B at the Σ9 symmetric tilt boundary with GB plane (114) and tilt axis [1$\bar{1}$0] in bcc W (Γ = 1/0.85 atoms/nm²) was studied in r²SCAN (remark: this method missed its lab check), where its segregation energy from an interstitial site in bulk W (negative if bound) (most stable site) equals -4.23 eV.